Calculated properties

RuCl(CO)₂(ads) → Ru(CO)₂(ads) + Cl(ads) on the Ru(0001) surface / harmonic transition-state theory on optB88-vdW//rev-vdW-DF2 (remark: the same calculation in rev-vdW-DF2 missed its lab check on barriers; a ligand is bound by another atom than usual) / log10 of the reverse reaction rate per site in s⁻¹ at unit coverages and 300 °C: 9.5
reaction Ti(CH3)2Cp2* → Ti(cyclo[CCHCHCHCH])(CH3)2(Cp)* + H* on N/Ti-terminated TiN(100) / harmonic transition-state theory on RPBE//rev-vdW-DF2 / log10 of the reverse reaction rate per site in s⁻¹ at unit coverages and 300 °C: 13.1 / log10 of the probability of reaction per surface impingement from the gas at 300 °C: -22.5
reaction Pt(CH3)2(cod)* + O* → Pt(cyclo[CH2CH2CHCHCH2CHCHCH])(CH3)2* + OH* on Pt(111), cod: 1,5-cyclooctadiene / harmonic transition-state theory on rev-vdW-DF2 (remark: this method missed its lab check on barriers; an adsorbate's ring lies on the surface, and has nearly left its metal) / log10 of the reverse reaction rate per site in s⁻¹ at unit coverages and 300 °C: 1.0
the reaction Al(C2H5)3* + Ti(CH3)Cl3* → Al(C2H5)3Cl* + Ti(CH3)Cl2* on Al-terminated Al3Ti(110) / harmonic transition-state theory on RPBE//rev-vdW-DF2 (remark: the path's real top is probably higher; only an estimate, as no saddle converged; a reactant or product has no intact minimum) / log10 of the reverse reaction rate per site in s⁻¹ at unit coverages and 300 °C: 4.5
the reaction Al(N(CH3)2)2(EtCp)* → Al(N(CH3)2)2* + (EtCp)* on Al/Ru-terminated RuAl(110) / harmonic transition-state theory on optB88-vdW//rev-vdW-DF2 (remark: the same calculation in rev-vdW-DF2 missed its lab check on barriers) / log10 of the reverse reaction rate per site in s⁻¹ at unit coverages and 300 °C: 6.8 / log10 of the probability of reaction per surface impingement from the gas at 300 °C: 0.0
reaction Rh(Cp)* + O* → Rh(cyclo[CCHCHCHCH])* + OH* on Rh(111) / harmonic transition-state theory on rev-vdW-DF2 (remark: this method missed its lab check on barriers; an adsorbate's ring lies on the surface, and has nearly left its metal) / log10 of the reverse reaction rate per site in s⁻¹ at unit coverages and 300 °C: 2.2
the reaction Si3H8* → SiH3SiH2SiH2* + H* on Si-terminated Mo3Si(110) precovered with 3.7 N(CH3)2 per nm², 1.35 nm² cell / harmonic transition-state theory on rev-vdW-DF2 (remark: this method missed its lab check on clean surfaces' barriers; the layer rearranges into a higher form than its reference, and a lower one may exist; the search may have missed a lower arrangement of the layer) / log10 of the reverse reaction rate per site in s⁻¹ at unit coverages and 300 °C: 8.0 / log10 γ (reaction probability per gas-phase collision with the surface, no blocking by the layer, 300 °C): 0.0
the reaction Mo((CH3)3CN)2(N(CH3)2)2(NH3)* → Mo((CH3)3CN)2(N(CH3)2)2(NH2)* + H* on Mo/N-terminated β-Mo2N(001) / harmonic transition-state theory on optB88-vdW//rev-vdW-DF2 (remark: the same calculation in rev-vdW-DF2 missed its lab check on barriers; a much lower path may exist) / log10 of the reverse reaction rate per site in s⁻¹ at unit coverages and 300 °C: -7.7
reaction Cu(dmap)2* + H* → Cu(dmap)* + Hdmap* on Al/Cu-terminated θ-CuAl2(101), Hdmap: 1-dimethylamino-2-propanol, dmap: 1-dimethylamino-2-propoxide / harmonic transition-state theory on r²SCAN+rVV10//rev-vdW-DF2 (remark: the same calculation in rev-vdW-DF2 missed its lab check on barriers; the barrier may be far too high, as the path may not begin at the reactant's lowest pose; only an estimate, as no saddle converged) / log10 of the reverse reaction rate per site in s⁻¹ at unit coverages and 300 °C: 3.1
dissociation of adsorbed SiH₂Cl to adsorbed SiHCl and H on Sc/Si-terminated ScSi(010) (unit cell with c < a < b) / harmonic transition-state theory on r²SCAN+rVV10//rev-vdW-DF2 (remark: the same calculation in rev-vdW-DF2 missed its lab check on barriers; a pose with a barely broken bond is lower; the barrier may be far too high, as the top wasn't joined to the reactant; no saddle, as the path falls straight to the products) / log10 of the reverse reaction rate per site in s⁻¹ at unit coverages and 300 °C: 8.9
the reaction Al(CH3)I* → Al(CH3)* + I* on Al-terminated D023-ZrAl3(110) / harmonic transition-state theory on rev-vdW-DF2 (remark: this method missed its lab check on barriers; no saddle was found on the path) / log10 of the reverse reaction rate per site in s⁻¹ at unit coverages and 300 °C: 11.1
elementary step SiH₂I₂* → SiHI₂* + H* on the Co/Si-terminated CoSi(100) surface precovered by 1.3 iPr-amd nm⁻², 1.56 nm² cell, iPr-amd: N,N'-diisopropylacetamidinate / harmonic transition-state theory on rev-vdW-DF2 (remark: this method missed its lab check on clean surfaces' barriers; a bond is so stretched that an adsorbate may be little more than its pieces) / log10 of the reverse reaction rate per site in s⁻¹ at unit coverages and 300 °C: 5.1